Simulation summary

At the DFT (r2SCAN) level, MgAgAs-type PtTiGe shows a computed largest spacing between adjacent energy levels near the Fermi level of 1.077 eV and a computed energy separation between the highest filled and lowest empty states of 1.077 eV.

According to SCAN, a neutral K vacancy defect (4-fold site) in TaK3O8 (No. 121) (24-atom host supercell) has a cell spin magnetic moment of 1 μB and a maximum local spin moment of 0.110 μB.

At the DFT (r2SCAN) level, ZrHf2CN2(10-10) surface (No. 164) (5.6 Å thick film) (remark: doubtful: it includes the strain energy of another functional's geometry) shows a surface energy γ of 3.0 J/m².

According to DFT (PBE), a neutral N vacancy (next to 1 Al, 1 Ga and 2 Sc) in Sc2GaAl3N6 (Cm) (36-atom cell, from the pure elements) (remark: doubtful: it includes the strain energy of another functional's geometry) has an energy of formation of 3.3 eV.

According to DFT (PBE), Tl3NSeS2 (No. 8) has a computed bandgap energy of 0.3 eV.

According to DFT (PBE), Al4TaTi(010) surface (No. 38) (7.8 Å thick film) has a density of electronic states g(E) within roughly 0.2 eV on either side of the Fermi level of 0.505 states/eV per atom.

At the DFT (r2SCAN) level, Mg2H4MoWO10 (No. 1) (remark: doubtful) shows a CBM effective mass of 5.44 m_e.

According to MACE-MPA-0 (machine-learned potential), Ni4CoSi10 (No. 12) has a Hill-averaged shear modulus G_H of 56.64 GPa and a Young's modulus (Voigt–Reuss–Hill average) of 153.5 GPa.

At the PET-MAD-S 1.6 (machine-learned potential) level, Ga2InP2As (No. 44) shows a bulk modulus B of 68 GPa.

According to DFT (PBE), a (100)-oriented film of Al3P2As (approximately 8 Å thick, {110} in cubic notation, with antimony replacing the outermost arsenic) has an electron affinity (EA) of 4.2 eV.

According to DFT (PBEsol), the (11-20) surface of BaMgC2O6 (R-3m) (7.5 Å film) has an electron affinity (EA) of 2.6 eV.

At the DFT (PBE) level, Ga2Au(111) surface (No. 225) (14.3 Å thick film) shows an average nearest-neighbor distance ⟨d_NN⟩ of 2.678 Å, an extent of the slab's atomic coordinates along the surface normal of 12.41 Å and a minimum distance between any two atoms of 2.658 Å.